methylated amorphous SiO2 with 2.8 Si-CH3/nm² and 1.4 OH/nm² (model of SiOCH), p-toluidine adsorbed, lateral cell area: 1.45 nm²
functional: r²SCAN+rVV10
remark: one patch of a glass that a learned potential made; the slab may have a lower form
μ_cell(after adsorption) − μ_cell(before adsorption), positive for the positive end outward: 0.08 e Å
zero-point correction to the adsorption energy, ΔE_ZPE: 0.07 eV
entropy of adsorption in the harmonic approximation at 250 °C and 1 bar: -195 J/(mol K)